Calculated properties

PET-OMat-S (machine-learned potential) gives the point defect Ag(Ca) in β-Ca₃N₂ (1 in 18) a substitution energy of 2.46 eV.

DFT-PBEsol gives the point defect Mo(Al) (site 2 of 2) in D022 Al₃Ti (space group I4/mmm, No. 139) (1 in 27) a substitution energy of 1.35 eV.